When Cr5Ni3PdPt (Amm2) is calculated with PET-OMat-S (machine-learned potential), the bulk modulus is 218 GPa.

When Ba2P2O7 (C2/m) is calculated with PBEsol, the hole mass (harmonic mean over directions) is 2.761 m_e.

When HgMgSe3TeZn2 (Cm) (Cm chemical order, 50% hetero-pairs) is calculated with PBEsol, the calculated band gap is 0.8 eV.

When AlNbO6Sr2 (C2/m) is calculated with LDA, the calculated band gap is 3.1 eV.

We ran SevenNet-l3i5 (machine-learned potential) on Ba2O9Sn3Sr (Cmmm) and found that its volume is 14 Å³/atom.

When PbHg3S2Se2 (Fmm2) is calculated with PBEsol, the energy of formation is -0.2 eV/atom.

We ran PBEsol on CrPt (Pmma) (remark: not the ground state; doubtful) and found that its transverse speed of sound in a polycrystal is 3.109 km/s and its elastic Debye temperature is 438.3 K.

We ran LDA+U on CuInO3Zn (P3m1) and found that its density of states within about 0.2 eV of the Fermi level is 0.507 states/eV per atom.

When CdGeI4 (C2/m) is calculated with r2SCAN+rVV10, the shortest distance from I to its first shell of neighbours is 2.999 Å and the longest distance from I to its first shell of neighbours is 3.011 Å.

We ran r2SCAN+rVV10 on CaSe3V (Pnma) and found that its density of states within about 0.4 eV of the Fermi level is 0.473 states/eV per atom, its spin polarisation near the Fermi level is 80.53 % and its largest spin moment on one atom is 1.597 μB.

When CrFe3Nb2 (P6_3/mmc) is calculated with PBEsol, the density of states within about 0.4 eV of the Fermi level is 1.354 states/eV per atom, the spin polarisation near the Fermi level is -11.36 %, the shear modulus (Hill average) is 99.71 GPa, the Young's modulus (Hill average) is 263.7 GPa, the elastic constant C11 is 401.5 GPa and the elastic constant C12 is 190.1 GPa.

When Hf3Ti3CoSeS (P-6) is calculated with r²SCAN, the bulk modulus is 152 GPa.